Computed values

According to GGA-PBE, a TaWN₂(11-20) slab (P-6m2) (8.7-Å-thick slab) (remark: doubtful: it includes the strain energy of another functional's geometry) has a surface energy γ of 2.2 J m-2.
According to MACE-MPA-0 (machine-learned potential), a monoclinic cobalt monogermanide(100) slab (11.4-Å-thick slab) has a surface energy γ of 1.7 J m-2.
According to r²SCAN, the (001) surface of scheelite-type LuVO4 (I41/a) (11.0 Å film) has a surface energy γ of 0.9 J m-2.
According to PET-OMat-S (machine-learned potential), an In₃PAsSb(100) slab (Imm2) (4.4-Å-thick slab) has a surface energy γ of 0.4 J m-2.
According to r²SCAN, a tetragonal rutile vanadium dioxide(100) slab (6.8-Å-thick slab) (remark: doubtful: it includes the strain energy of another functional's geometry) has a surface energy γ of 0.8 J m-2.
At the GGA-PBE level, a BaSbCl(010) slab (Cc) (5.3-Å-thick slab) (remark: doubtful: the cells may differ in a second way, such as a distortion that only some of them made, so their differences needn't come from the stated change) shows a surface energy γ of -0.2 J m-2.
At the r2SCAN+D4 level, the (11-20) surface of Ga5P3As2 (R3m) (4.0 Å film) (remark: doubtful: it includes the strain energy of another functional's geometry) shows a surface energy γ of 0.7 J m-2.
According to GGA-PBEsol, the (100) surface of ZrPtGe2 (Pmn21) (6.1 Å film) has a surface energy γ of 1.3 J m-2.
At the revPBE+D3(BJ) level, the (010) surface plane of CuAl₂ (copper dialuminide) (Cmmm) (17.4-Å-thick slab) (remark: doubtful: it includes the strain energy of another functional's geometry) shows a surface energy γ of 2.0 J m-2.
At the GGA-PBEsol level, the (010) surface of Li2TiO3 (C2/c) (4.3 Å film) shows a surface energy γ of 2.3 J m-2.
At the r2SCAN+rVV10 level, a Heusler ZrCo₂Sn(110) slab (4.4-Å-thick slab) (remark: doubtful: it includes the strain energy of another functional's geometry) shows a surface energy γ of 2.1 J m-2.
At the GGA-PBEsol level, a L21 MnAu₂Al(110) slab (8.9-Å-thick slab) shows a surface energy γ of 1.2 J m-2.
According to r²SCAN, the (101) surface plane of CuO (cupric oxide) (P4₂/mmc) (5.1-Å-thick slab) has a surface energy γ of 0.7 J m-2.
At the optB88-vdW level, a BaHfN₂(11-20) slab (R3m) (9.1-Å-thick slab) shows a surface energy γ of 0.9 J m-2.
At the GGA-PBE level, the (001) surface plane of ZrSi₂ (zirconium disilicide) (Fddd) (4.5-Å-thick slab) (remark: doubtful: it includes the strain energy of another functional's geometry) shows a surface energy γ of 1.6 J m-2.
According to r²SCAN, the (010) surface of Hf4NbC3N2 (Imm2) (6.8 Å film) has a surface energy γ of 1.8 J m-2.